{"compound": "wurtzite CoO(0001) with 5.7 bridging OH per nm² (a model of native cobalt oxide)", "system": "bis(ethylcyclopentadienyl)ruthenium adsorbed on a full inhibitor layer of acetic acid (bound by AcOH + OH* → C2H3O2* + H2O; 5.7 per nm²), less one molecule per cell,, 1.40 nm² surface unit cell", "method": "transition-state theory on HSE06-D3(BJ)//r²SCAN+rVV10", "remark": "not checked against measurements; with estimated vibrations", "activation energy for molecular desorption from the Arrhenius equation at 250 °C [eV]": 0.69, "decadic logarithm of the molecular desorption rate constant in s⁻¹ at 150 °C": 10.0, "decadic logarithm of the molecular desorption rate constant in s⁻¹ at 250 °C": 11.6, "decadic logarithm of the molecular desorption rate constant in s⁻¹ at 350 °C": 12.7}
{"compound": "a-SiO2 slab with 4.1 surface OH per nm²", "system": "(cyclopentadienyl)tris(dimethylamido)hafnium adsorbed on a full inhibitor layer of benzotriazole (bound by benzotriazole + OH* → C6H4N3* + H2O; 2.1 per nm²), 1.45 nm² surface unit cell", "method": "transition-state theory on optB88-vdW//r²SCAN+rVV10", "remark": "not checked against measurements; one patch of a glass that a learned potential made; the slab has a lower form; with estimated vibrations", "activation energy for molecular desorption from the Arrhenius equation at 250 °C [eV]": 1.24, "decadic logarithm of the molecular desorption rate constant in s⁻¹ at 150 °C": 4.3, "decadic logarithm of the molecular desorption rate constant in s⁻¹ at 250 °C": 7.1, "decadic logarithm of the molecular desorption rate constant in s⁻¹ at 350 °C": 9.0}
{"compound": "bare Cu(111)", "system": "tetrakis(tert-butoxo)hafnium adsorbed, 1.48 nm² cell", "method": "transition-state theory on optB88-vdW//r²SCAN+rVV10", "remark": "not checked against measurements", "activation energy for molecular desorption from the Arrhenius equation at 250 °C [eV]": 1.28, "decadic logarithm of the molecular desorption rate constant in s⁻¹ at 150 °C": 6.7, "decadic logarithm of the molecular desorption rate constant in s⁻¹ at 250 °C": 9.7, "decadic logarithm of the molecular desorption rate constant in s⁻¹ at 350 °C": 11.6, "decadic logarithm of the molecular desorption rate constant in s⁻¹ at 450 °C": 13.0}
{"compound": "bare Ru(0001)", "system": "(cyclopentadienyl)tris(dimethylamido)hafnium adsorbed on a full inhibitor layer of benzenethiol (bound by PhSH → C6H5* + S* + ½ H2; 1.9 per nm²), 1.57 nm² cell", "method": "transition-state theory on rev-vdW-DF2//r²SCAN+rVV10", "remark": "not checked against measurements; with estimated vibrations", "activation energy for molecular desorption from the Arrhenius equation at 250 °C [eV]": 0.69, "decadic logarithm of the molecular desorption rate constant in s⁻¹ at 150 °C": 10.9, "decadic logarithm of the molecular desorption rate constant in s⁻¹ at 250 °C": 12.5}
{"compound": "amorphous Al2O3 with 7.2 OH per nm²", "system": "CF3COOH adsorbed, 1.11 nm² cell", "method": "transition-state theory on rev-vdW-DF2//r²SCAN+rVV10", "remark": "not checked against measurements; one patch of a glass that a learned potential made; the slab has a lower form", "activation energy for molecular desorption from the Arrhenius equation at 250 °C [eV]": 1.21, "decadic logarithm of the molecular desorption rate constant in s⁻¹ at 150 °C": 3.8, "decadic logarithm of the molecular desorption rate constant in s⁻¹ at 250 °C": 6.6, "decadic logarithm of the molecular desorption rate constant in s⁻¹ at 350 °C": 8.5, "decadic logarithm of the molecular desorption rate constant in s⁻¹ at 450 °C": 9.8}
{"compound": "TiN(111), with a full layer of O in the places of the next N, and H on one O in three", "system": "HfCl4 adsorbed on a full inhibitor layer of trimethoxy(propyl)silane (bound by Si(nPr)(OMe)3 + H* → SiC5H13O2* + CH4O; 1.8 per nm²), less one molecule per cell,, 1.62 nm² cell", "method": "transition-state theory on rev-vdW-DF2//r²SCAN+rVV10", "remark": "not checked against measurements; with estimated vibrations", "activation energy for molecular desorption from the Arrhenius equation at 250 °C [eV]": 1.37, "decadic logarithm of the molecular desorption rate constant in s⁻¹ at 150 °C": 2.3, "decadic logarithm of the molecular desorption rate constant in s⁻¹ at 250 °C": 5.4, "decadic logarithm of the molecular desorption rate constant in s⁻¹ at 350 °C": 7.6}
{"compound": "β-Si3N4(0001) with Si-H and NH surface densities of 6.0 and 6.0 nm⁻²", "system": "butanethiol adsorbed, 1.50 nm² surface unit cell", "method": "transition-state theory on rev-vdW-DF2//r²SCAN+rVV10", "remark": "not checked against measurements", "activation energy for molecular desorption from the Arrhenius equation at 250 °C [eV]": 0.42, "decadic logarithm of the molecular desorption rate constant in s⁻¹ at 150 °C": 11.7, "decadic logarithm of the molecular desorption rate constant in s⁻¹ at 250 °C": 12.6}
{"compound": "model native oxide of Mo: a-MoO3, 4.1 OH nm⁻²", "system": "MoCl5 adsorbed on a full inhibitor layer of ethanol (bound by EtOH + OH* → C2H5O* + H2O; 3.4 per nm²), 1.46 nm² surface unit cell", "method": "transition-state theory on HSE06-D3(BJ)//r²SCAN+rVV10", "remark": "not checked against measurements; one patch of a glass that a learned potential made; with estimated vibrations", "activation energy for molecular desorption from the Arrhenius equation at 400 °C [eV]": 1.16, "decadic logarithm of the molecular desorption rate constant in s⁻¹ at 250 °C": 6.2, "decadic logarithm of the molecular desorption rate constant in s⁻¹ at 400 °C": 8.7, "decadic logarithm of the molecular desorption rate constant in s⁻¹ at 550 °C": 10.3}
{"compound": "a-TiO2 slab with 4.1 surface OH per nm²", "system": "tetrakis(dimethylamido)titanium adsorbed on a full inhibitor layer of butanethiol (bound by BuSH + OH* → C4H9S* + H2O; 2.7 per nm²), less one molecule per cell,, 1.46 nm² surface unit cell", "method": "transition-state theory on r²SCAN+rVV10", "remark": "not checked against measurements; one patch of a glass that a learned potential made; with estimated vibrations", "activation energy for molecular desorption from the Arrhenius equation at 250 °C [eV]": 1.55, "log₁₀ of the Arrhenius prefactor for desorption of the intact molecule, in s⁻¹, at 250 °C": 20.7, "decadic logarithm of the molecular desorption rate constant in s⁻¹ at 150 °C": 2.2, "decadic logarithm of the molecular desorption rate constant in s⁻¹ at 250 °C": 5.8, "decadic logarithm of the molecular desorption rate constant in s⁻¹ at 350 °C": 8.2}
{"compound": "amorphous HfO2 with 6.7 OH per nm²", "system": "(1,3-cyclohexadiene)(p-cymene)ruthenium adsorbed, 1.19 nm² cell", "method": "transition-state theory on ωB97M-V//r²SCAN+rVV10", "remark": "not checked against measurements; one patch of a glass that a learned potential made", "activation energy for molecular desorption from the Arrhenius equation at 250 °C [eV]": 1.51, "decadic logarithm of the molecular desorption rate constant in s⁻¹ at 150 °C": 0.6, "decadic logarithm of the molecular desorption rate constant in s⁻¹ at 250 °C": 4.0, "decadic logarithm of the molecular desorption rate constant in s⁻¹ at 350 °C": 6.4, "decadic logarithm of the molecular desorption rate constant in s⁻¹ at 450 °C": 8.0}
{"compound": "Si(100)-(2×1) with two H per dimer, one on each dimer atom", "system": "bis(2,4-dimethylpentadienyl)ruthenium adsorbed, 1.18 nm² surface unit cell", "method": "transition-state theory on r²SCAN+rVV10", "remark": "not checked against measurements; crowded by its periodic images", "activation energy for molecular desorption from the Arrhenius equation at 250 °C [eV]": 0.47, "log₁₀ of the Arrhenius prefactor for desorption of the intact molecule, in s⁻¹, at 250 °C": 17.4, "decadic logarithm of the molecular desorption rate constant in s⁻¹ at 150 °C": 11.8, "decadic logarithm of the molecular desorption rate constant in s⁻¹ at 250 °C": 12.9}
{"compound": "pristine W(110)", "system": "dichlorobis(cyclopentadienyl)hafnium adsorbed on a full inhibitor layer of aniline (bound by aniline → C6H6N* + ½ H2; 2.0 per nm²), 1.48 nm² surface unit cell", "method": "transition-state theory on optB88-vdW//r²SCAN+rVV10", "remark": "not checked against measurements; with estimated vibrations", "activation energy for molecular desorption from the Arrhenius equation at 250 °C [eV]": 1.13, "decadic logarithm of the molecular desorption rate constant in s⁻¹ at 150 °C": 5.2, "decadic logarithm of the molecular desorption rate constant in s⁻¹ at 250 °C": 7.8, "decadic logarithm of the molecular desorption rate constant in s⁻¹ at 350 °C": 9.6}
{"compound": "bare Mo(110)", "system": "MoCl5 adsorbed on a full inhibitor layer of isopropanol (bound by iPrOH → C3H7O* + ½ H2; 3.9 per nm²), 1.54 nm² cell", "method": "transition-state theory on optB88-vdW//r²SCAN+rVV10", "remark": "not checked against measurements; the inhibitors move aside, over an unknown barrier; with estimated vibrations", "activation energy for molecular desorption from the Arrhenius equation at 400 °C [eV]": 4.13, "decadic logarithm of the molecular desorption rate constant in s⁻¹ at 250 °C": -21.7, "decadic logarithm of the molecular desorption rate constant in s⁻¹ at 400 °C": -12.8, "decadic logarithm of the molecular desorption rate constant in s⁻¹ at 550 °C": -7.2}
{"compound": "a-Ta2O5 slab with 4.7 surface OH per nm²", "system": "MoO2Br2 adsorbed, 1.27 nm² surface unit cell", "method": "transition-state theory on HSE06-D3(BJ)//r²SCAN+rVV10", "remark": "not checked against measurements; includes a surface proton's move; one patch of a glass that a learned potential made; the slab has a lower form", "activation energy for molecular desorption from the Arrhenius equation at 250 °C [eV]": 1.65, "decadic logarithm of the molecular desorption rate constant in s⁻¹ at 150 °C": -1.1, "decadic logarithm of the molecular desorption rate constant in s⁻¹ at 250 °C": 2.7, "decadic logarithm of the molecular desorption rate constant in s⁻¹ at 350 °C": 5.2, "decadic logarithm of the molecular desorption rate constant in s⁻¹ at 450 °C": 7.0}
{"compound": "pristine Co(0001)", "system": "bis(ethylcyclopentadienyl)ruthenium adsorbed on a full inhibitor layer of aniline (bound by aniline → C6H6N* + ½ H2; 2.0 per nm²), 1.47 nm² surface unit cell", "method": "transition-state theory on rev-vdW-DF2//r²SCAN+rVV10", "remark": "not checked against measurements; the inhibitors move aside, over an unknown barrier; with estimated vibrations", "activation energy for molecular desorption from the Arrhenius equation at 250 °C [eV]": 0.89, "decadic logarithm of the molecular desorption rate constant in s⁻¹ at 150 °C": 7.6, "decadic logarithm of the molecular desorption rate constant in s⁻¹ at 250 °C": 9.7, "decadic logarithm of the molecular desorption rate constant in s⁻¹ at 350 °C": 11.1}
{"compound": "bare C54-TiSi2(001)", "system": "(dimethylamino)trimethylsilane adsorbed, 1.57 nm² cell", "method": "transition-state theory on rev-vdW-DF2//r²SCAN+rVV10", "remark": "not checked against measurements; includes a rearrangement of the surface; the slab has a lower form", "activation energy for molecular desorption from the Arrhenius equation at 250 °C [eV]": 0.91, "decadic logarithm of the molecular desorption rate constant in s⁻¹ at 150 °C": 8.4, "decadic logarithm of the molecular desorption rate constant in s⁻¹ at 250 °C": 10.5, "decadic logarithm of the molecular desorption rate constant in s⁻¹ at 350 °C": 11.9, "decadic logarithm of the molecular desorption rate constant in s⁻¹ at 450 °C": 12.8}
{"compound": "amorphous Si2N2O with 1.7 NH2, 3.4 OH and 3.4 NH per nm²", "system": "MoF6 adsorbed, 1.18 nm² cell", "method": "transition-state theory on HSE06-D3(BJ)//r²SCAN+rVV10", "remark": "not checked against measurements; includes a surface proton's move; one patch of a glass that a learned potential made; the slab has a lower form", "activation energy for molecular desorption from the Arrhenius equation at 250 °C [eV]": 1.11, "decadic logarithm of the molecular desorption rate constant in s⁻¹ at 150 °C": 5.3, "decadic logarithm of the molecular desorption rate constant in s⁻¹ at 250 °C": 7.8, "decadic logarithm of the molecular desorption rate constant in s⁻¹ at 350 °C": 9.6, "decadic logarithm of the molecular desorption rate constant in s⁻¹ at 450 °C": 10.8}
{"compound": "monoclinic ZrO2(-111), hydroxylated (4.5 bridging OH per nm²)", "system": "tricarbonyl(trimethylenemethane)ruthenium adsorbed on a full inhibitor layer of 3-hexyne (bound by hexyne + H* → C6H11*; 3.0 per nm²), less one molecule per cell,, 1.33 nm² surface unit cell", "method": "transition-state theory on optB88-vdW//r²SCAN+rVV10", "remark": "not checked against measurements; the reference layer relaxed to a lower form; with estimated vibrations", "activation energy for molecular desorption from the Arrhenius equation at 250 °C [eV]": 0.73, "decadic logarithm of the molecular desorption rate constant in s⁻¹ at 150 °C": 9.8, "decadic logarithm of the molecular desorption rate constant in s⁻¹ at 250 °C": 11.4, "decadic logarithm of the molecular desorption rate constant in s⁻¹ at 350 °C": 12.6}
{"compound": "Cu2O(100) with a bridging OH density of 5.6 nm⁻², as a model of the native oxide on Cu", "system": "MoCl5 adsorbed on a full inhibitor layer of butylphosphonic acid (bound by BuPO3H2 + OH* → PC4H10O3* + H2O; 5.6 per nm²), 1.43 nm² surface unit cell", "method": "transition-state theory on optB88-vdW//r²SCAN+rVV10", "remark": "not checked against measurements; the adsorbed precursor is ionized, so this holds only at about one per cell; with estimated vibrations", "activation energy for molecular desorption from the Arrhenius equation at 400 °C [eV]": 0.74, "decadic logarithm of the molecular desorption rate constant in s⁻¹ at 250 °C": 9.4, "decadic logarithm of the molecular desorption rate constant in s⁻¹ at 400 °C": 11.0, "decadic logarithm of the molecular desorption rate constant in s⁻¹ at 550 °C": 12.0}
{"compound": "a-WO3 with 4.1 OH/nm² (W native oxide model)", "system": "MoCl5 adsorbed on a full inhibitor layer of butanethiol (bound by BuSH + OH* → C4H9S* + H2O; 4.1 per nm²), 1.46 nm² surface unit cell", "method": "transition-state theory on HSE06-D3(BJ)//r²SCAN+rVV10", "remark": "not checked against measurements; one patch of a glass that a learned potential made; with estimated vibrations", "activation energy for molecular desorption from the Arrhenius equation at 400 °C [eV]": 0.66, "decadic logarithm of the molecular desorption rate constant in s⁻¹ at 250 °C": 10.2, "decadic logarithm of the molecular desorption rate constant in s⁻¹ at 400 °C": 11.6, "decadic logarithm of the molecular desorption rate constant in s⁻¹ at 550 °C": 12.5}